First-principles data

[HSE06 hybrid DFT] TaTiMo2P4 in Amm2, orthorhombic: calculated bandgap energy = 0.00 eV